Calculated properties

the reaction Ir(cyclo[C(CHCH3)CHCHCHCH])* → Ir* + cyclo[C(CHCH3)CHCHCHCH]* on Ir(111) precovered with 5.8 O per nm², 1.03 nm² cell / rev-vdW-DF2 (remark: this method missed its lab check on clean surfaces' barriers; the path may rise further; only an estimate, as no saddle converged) / activation barrier relative to the adsorbed reactant 1.62 eV / Ea,rev (from separately adsorbed products) 1.94 eV
splitting of surface-bound AlH2(N(CH3)2) into surface-bound AlH2 and N(CH3)2 fragments on the (110) face of molybdenum / rev-vdW-DF2 (remark: this method missed its lab check) / activation barrier relative to the adsorbed reactant 0.47 eV / ETS relative to the gas-phase reactant -2.71 eV
the reaction RuF5* → RuF4* + F* on Ru(0001) / r2SCAN+rVV10//rev-vdW-DF2 (remark: the same calculation in rev-vdW-DF2 missed its lab check) / activation barrier relative to the adsorbed reactant 0.39 eV / ETS relative to the gas-phase reactant -4.52 eV
loss of one F atom from adsorbed PF3 to the Co(0001) surface, leaving PF2* and F* / r2SCAN+rVV10//rev-vdW-DF2 (remark: the same calculation in rev-vdW-DF2 missed its lab check) / activation barrier relative to the adsorbed reactant 1.09 eV / ETS relative to the gas-phase reactant -0.68 eV
the reaction CH2CH* → CH2* + CH* on Al-terminated RuAl(100) / RPBE//rev-vdW-DF2 / activation barrier relative to the adsorbed reactant 2.23 eV
dissociation of adsorbed SiH3SiH2 into adsorbed SiH3 and SiH2 on the Si-terminated TaSi2(10-12) surface / optB88-vdW//rev-vdW-DF2 (remark: the same calculation in rev-vdW-DF2 missed its lab check; only an estimate, as no saddle converged) / activation barrier relative to the adsorbed reactant 0.11 eV
reaction Rh(chd)* → Rh(cyclo[CH2CHCHCHCHCH])* + H* on Rh(111), chd: 1,3-cyclohexadiene / optB88-vdW//rev-vdW-DF2 (remark: the same calculation in rev-vdW-DF2 missed its lab check) / activation barrier relative to the adsorbed reactant 0.63 eV
reaction Ta(N(CH3)2)2(NH2)* → Ta(HN(CH3)2)(N(CH3)2)(NH)* on N-terminated ε-TaN(10-11) / RPBE//rev-vdW-DF2 / activation barrier relative to the adsorbed reactant 1.24 eV
the reaction Ni(tmeda)Cl2* → Ni(tmeda)Cl* + Cl* on Ni/Si-terminated NiSi(111), tmeda: tetramethylethylenediamine / rev-vdW-DF2 (remark: this method missed its lab check; it probably has a faster way to split; further bonds break past the saddle) / activation barrier relative to the adsorbed reactant 0.11 eV / ETS relative to the gas-phase reactant -2.10 eV
SiHCH3(ads) → CH3(ads) + SiH(ads) on hexagonal MoSi2(10-11) (Si termination) / optB88-vdW//rev-vdW-DF2 (remark: the same calculation in rev-vdW-DF2 missed its lab check) / activation barrier relative to the adsorbed reactant 1.05 eV
surface step cyclo[CH(SiCl)CHCHCHCH]* → (Cp)* + SiCl* on the Si-terminated C54-TiSi2(111) surface / RPBE//rev-vdW-DF2 / activation barrier relative to the adsorbed reactant 0.68 eV
the reaction BHF* → BF* + H* on Pt(111) / RPBE//rev-vdW-DF2 (remark: the saddle is mainly another motion than the bond's breaking) / activation barrier relative to the adsorbed reactant 0.09 eV
dissociation of adsorbed SiCl2F into adsorbed SiClF and adsorbed Cl on the Ru/Si-terminated (110) surface of CsCl-type RuSi / rev-vdW-DF2 (remark: this method missed its lab check; the saddle is mainly another motion than the bond's breaking) / activation barrier relative to the adsorbed reactant 0.87 eV
surface reaction AlH(acac)(ads) → AlH(ads) + acac(ads) on Al/Ir-terminated IrAl(110), acac: acetylacetonate / r2SCAN+rVV10//rev-vdW-DF2 (remark: the same calculation in rev-vdW-DF2 missed its lab check; a bond is so stretched that an adsorbate may be little more than its pieces; the saddle has no imaginary mode on a rigid slab; the surface itself rearranges; the barrier may be far too high, as the path may not begin at the reactant's lowest pose) / activation barrier relative to the adsorbed reactant 2.28 eV
the reaction H2O* → OH* + H* on Co/Si-terminated CoSi(100) / r2SCAN+rVV10//rev-vdW-DF2 (remark: the same calculation in rev-vdW-DF2 missed its lab check; the slab's lower magnetic state isn't used) / activation barrier relative to the adsorbed reactant 0.97 eV / ETS relative to the gas-phase reactant 0.12 eV
cleavage of iodine from surface-bound SiCl2I, with SiCl2 and I both staying adsorbed, on Mo3Si(110) terminated by silicon / optB88-vdW//rev-vdW-DF2 (remark: the same calculation in rev-vdW-DF2 missed its lab check) / activation barrier relative to the adsorbed reactant 0.10 eV
reaction EtCpH* → (EtCp)* + H* on Si-terminated NiSi2(111), EtCpH: 1-ethylcyclopentadiene / r2SCAN+rVV10//rev-vdW-DF2 (remark: the same calculation in rev-vdW-DF2 missed its lab check) / activation barrier relative to the adsorbed reactant 1.11 eV / ETS relative to the gas-phase reactant -0.52 eV
loss of one H atom from adsorbed CH3NHCH2 to the W(110) surface, leaving CH3NHCH* and H* / optB88-vdW//rev-vdW-DF2 (remark: the same calculation in rev-vdW-DF2 missed its lab check) / activation barrier relative to the adsorbed reactant 0.59 eV
scission of surface-bound Ti(NH2)Cl into surface-bound TiCl and NH2 on the N/Ti termination of TiN(100) / optB88-vdW//rev-vdW-DF2 (remark: the same calculation in rev-vdW-DF2 missed its lab check) / activation barrier relative to the adsorbed reactant 2.04 eV
reaction Al(CH3CH(CH2)CH3)2* → Al(CH3CH(CH2)CH3)* + CH3CH(CH2)CH3* on Al-terminated Al3Ta(110) / r2SCAN+rVV10//rev-vdW-DF2 (remark: the same calculation in rev-vdW-DF2 missed its lab check; only an estimate, as no saddle converged; the top lies below the separated reactants or products) / activation barrier relative to the adsorbed reactant 0.22 eV
*AlH2(CH2CHCH2) → *AlH(CH2CHCH2) + *H on the Al/Rh-terminated RhAl(110) facet / rev-vdW-DF2 (remark: this method missed its lab check) / activation barrier relative to the adsorbed reactant 0.02 eV / ETS relative to the gas-phase reactant -3.21 eV
the reaction SiClF2* → SiF2* + Cl* on Si-terminated IrSi(011) (axes b < a < c) / optB88-vdW//rev-vdW-DF2 (remark: the same calculation in rev-vdW-DF2 missed its lab check) / activation barrier relative to the adsorbed reactant 0.06 eV
the reaction AlH3(N(CH3)3)* → AlH3* + N(CH3)3* on Al/Ni-terminated NiAl(110) precovered with 22.4 Ni per nm², 0.94 nm² cell / rev-vdW-DF2 (remark: this method missed its lab check on clean surfaces' barriers; a bond is so stretched that an adsorbate may be little more than its pieces; an adsorbed state may be short-lived; it may split as it lands; the barrier may be far too high, as the path may not begin at the reactant's lowest pose; only an estimate, as no saddle converged) / activation barrier relative to the adsorbed reactant 1.02 eV
the reaction SiH2N(CH3)2* → N(CH3)2* + SiH2* on Si-terminated CoSi2(111) / optB88-vdW//rev-vdW-DF2 (remark: the same calculation in rev-vdW-DF2 missed its lab check) / activation barrier relative to the adsorbed reactant 0.73 eV
elementary step cyclo[CH2CH2CHCHCH]* → CpH* + H* over Cu(111) / rev-vdW-DF2 (remark: this method missed its lab check) / activation barrier relative to the adsorbed reactant 0.62 eV
cleavage of hydrogen from surface-bound SiH3, with SiH2 and H both staying adsorbed, on Mo5Si3(110) terminated by silicon / r2SCAN+rVV10//rev-vdW-DF2 (remark: the same calculation in rev-vdW-DF2 missed its lab check) / activation barrier relative to the adsorbed reactant 0.59 eV
the reaction SiCl2N(CH3)2* → SiClN(CH3)2* + Cl* on Si-terminated TiSi(210) (axes b < c < a) / RPBE//rev-vdW-DF2 / activation barrier relative to the adsorbed reactant 0.03 eV
PtF3* → PtF2* + F* step on the Si-terminated PtSi(011) slab (axes b < a < c) / rev-vdW-DF2 (remark: this method missed its lab check) / activation barrier relative to the adsorbed reactant 0.01 eV
breakdown of CNH2 already adsorbed on Si-terminated NbSi2(10-12) into NH2* and adsorbed C / RPBE//rev-vdW-DF2 (remark: the surface itself rearranges) / activation barrier relative to the adsorbed reactant 1.03 eV